Simulation summary

DFT (r2SCAN) predicts that Sc₃In₂N₅ (I4/mmm) has a calculated band gap E_g of 0.70 eV. r2SCAN+rVV10 predicts that GeSeS₃ (Pbcm) has a calculated band gap E_g of 1.88 eV. hybrid DFT (HSE06) gives KTcAs (P4/nmm) a calculated band gap E_g of 0.00 eV. hybrid DFT (HSE06) predicts that Al₆WO₁₂ (R32) has a calculated band gap E_g of 4.24 eV. hybrid DFT (HSE06) predicts that SrZnBeN₂ (Fmmm) has a calculated band gap E_g of 2.65 eV. DFT (r2SCAN) predicts that ScNiCuGa (F4̄3m) has a calculated band gap E_g of 0.00 eV. hybrid DFT (HSE06) predicts that SrN (strontium mononitride) (C2/m) has a calculated band gap E_g of 0.97 eV. r2SCAN+rVV10 predicts that NiBTe₃ (P1̄) has a calculated band gap E_g of 0.00 eV. DFT (r2SCAN) gives Hf₃Pt₄Sb₄ (I4̄2m) a calculated band gap E_g of 1.09 eV. DFT (r2SCAN) gives La3AgO5 (P63/mcm) a calculated band gap E_g of 2.52 eV. hybrid DFT (HSE06) predicts that Y₅Mo₂O₁₂ (C2/m) has a calculated band gap E_g of 1.27 eV. DFT (r2SCAN) gives Ir₂Si₃ (C2/m) a calculated band gap E_g of 0.00 eV.